DFT results

With PBEsol, we obtain for β-germanium(IV) nitride (P6<sub>3</sub>/m) a mean atomic volume of 13 Å³ per atom.
Calculations on Pb<sub>4</sub>Sn<sub>3</sub>Se<sub>7</sub> (R3m) with LDA yield a mean atomic volume of 27 Å³ per atom.